compound; space group; system; theory; result; measured
ε-dititanium nitride; P4_2/mnm, no. 136; +1.5% uniaxial strain along [110]; r2SCAN; "lattice constant a 4.965 Å; lattice constant c 3.015 Å; density 4.904 g/cm³; mean distance to the nearest neighbour 2.071 Å; shortest distance from Ti to its first shell of neighbours 2.064 Å; longest distance from Ti to its first shell of neighbours 2.104 Å"; "unstrained Ti2N (P42/mnm): density = 4.91 g/cm³ (X-ray density); unstrained Ti2N (anti-rutile type, P42/mnm): a = 4.943, c = 3.036 Å (298 K)"
cubic Co7Cu; Fm-3m, no. 225; -; LDA; volume 10.1 Å³ per atom; -
rhombohedral NaScPb2O6; R3, no. 146; +1% biaxial strain in the (10-10) plane, other dimensions held; HSE12s; theoretical band gap 1.97 eV; -
tetragonal NiCuSn4; P4/mmm, no. 123; +2.4% shear strain between [110] and [001]; HSE06; "density of states within about 0.2 eV of the Fermi level 0.344 states/eV per atom; energy relative to the unstrained cell 0.918 meV/atom; shear stress 0.555 GPa"; -
tetragonal ScPt6Zn; P4/mmm, no. 123; -; PBEsol; formation energy -0.71 eV per atom; -
cubic Ni2As; Fm-3m, no. 225; -; MACE-MPA-0 (machine-learned potential); lowest optical phonon at the zone centre (negative if imaginary) 176.8 cm⁻¹; -
monoclinic TaNbCSe2; C2/m, no. 12; -; r²SCAN+D3(BJ)+SOC; density of states within about 0.4 eV of the Fermi level 0.220 states/eV per atom; -
hexagonal Ni3InSi2; P6/mmm, no. 191; -; MACE-MPA-0 (machine-learned potential); bulk modulus 140 GPa; -
hexagonal manganese diboride; P6_3/mmc, no. 194; -; LDA; "density of states within about 0.4 eV of the Fermi level 0.643 states/eV per atom; spin polarisation near the Fermi level 30.78 %; largest spin moment on one atom 0.603 μB"; MnB2 (P6/mmm): ordered moment = 2.6 μB (for Mn, 77 K)
monoclinic ordered MoIn0.5Ga0.5O3; Pm, no. 6; -; BEEF-vdW; formation energy -1.49 eV per atom; -
trigonal YAgSeS; P3m1, no. 156; 1 + 1 superlattice; r2SCAN; static dielectric constant 13.9; -
monoclinic AlInGaBSb4; Pm, no. 6; -; HSE06; volume 27.3 Å³ per atom; -